First-principles data

monoclinic hafnium dioxide (P21/c, No. 14), yttrium-copper pair (Y(Hf)–Cu(i)), charge +1, spin 1/2, about C1 symmetry, nucleus: Cu with 4 O at 1.90 to 1.92 Å and 2 Hf at 2.55 Å, part of the defect and with the most spin by HSE06 -> spin density integrated over the atom's Voronoi cell 0.635 electrons, s contribution to the site's PAW-sphere spin magnetisation -0.001 electrons, site-projected net spin of p character (PAW sphere) -0.006 electrons, d contribution to the site's PAW-sphere spin magnetisation 0.657 electrons